Formula, Space group, Case, Functional, Remark, Electron affinity χ [eV]
LiAlP2S6, C2/c, "sheet, 1 layer", LDA, -, 3.88
(010)-oriented In4PAs3 surface, No. 8, 6.4 Å thick, r2SCAN, -, 4.43
(010)-oriented Bi2SSe2 surface, No. 62, 6.1 Å thick, PBEsol, -, 3.82
MgCd2O3, Cmc21, "(100) surface, 15.8 Å film", r2SCAN, -, 4.60
In2AlNP2, Imm2, "(010) surface, 3.9 Å film", LDA, -, 4.00
(11-20)-oriented La2CoAlO6 surface, No. 148, 8.0 Å thick, r2SCAN, -, 4.46
(11-20)-oriented LiSrP surface, No. 187, 10.6 Å thick, r²SCAN+D4+SOC, -, 2.41
(010)-oriented CdZn4Te5 surface, No. 8, 8.7 Å thick, sX-LDA, -, 3.61
In3GaAsSb3, R3m, "(11-20) surface, 6.7 Å film", PBEsol, -, 4.56
(11-20)-oriented InB2P2As surface, No. 156, 3.5 Å thick, SCAN+rVV10, -, 4.18
(11-20)-oriented NaLi4NBr2 surface, No. 166, 5.7 Å thick, PBEsol, -, 1.87
(11-20)-oriented RuTlTeO6 surface, No. 149, 5.3 Å thick, HSE06, doubtful, 6.29